Calculated properties

## Tl2SeO3 (space group P-3m1, No. 164)
r2SCAN+rVV10 results
magnetic moment per atom: 0.00 μB per atom